Simulation summary

rev-vdW-DF2//r2SCAN+rVV10 gives the reaction Co* + 2 Cl* + 2 CO(g) → CoCl2(CO)2(g) at the added Co atom (originally bonded to 4 Cl) on CoCl2 (10-14) with one CoCl2 unit added (surface unit cell of 1.49 nm²) (remark: not checked against measurements; another spin state is close in energy) a ΔE_rxn per atom removed (overall reaction) of -1.07 eV.

HSE06-D3(BJ)//r2SCAN+rVV10 predicts that the reaction Al* + 3 F* + 2 CH3COOH(g) → Al vacancy + AlF(CH3COO)2(g) + 2 HF(g) at a top Al atom (originally bonded to 3 O and 3 F) on fluorinated α-Al2O3(0001), with 15.3 F per nm² (1.37 nm² cell) (remark: r2SCAN+rVV10 missed its lab check on which materials etch) has a ΔE_rxn per atom removed (overall reaction) of 4.16 eV.

HSE06-D3(BJ)//r2SCAN+rVV10 predicts that the etch reaction CuCl2(s) + NH3(g) → CuCl(NH2)(g) + HCl(g) of CuCl2(s) in C2/m (remark: only r2SCAN+rVV10 has a lab check's verdict) has a ΔE_rxn per atom removed (overall reaction) of 2.65 eV.

RPBE//r2SCAN+rVV10 gives the reaction Hf* + 4 F* + 4 HNMe2(g) → Hf vacancy + Hf(NMe2)4(g) + 4 HF(g) at a top Hf atom (originally bonded to 6 F) on amorphous HfF4 (1.39 nm² cell) (remark: r2SCAN+rVV10 missed its lab check on which materials etch; one site of one small amorphous model) a ΔE_rxn per atom removed (overall reaction) of 5.92 eV.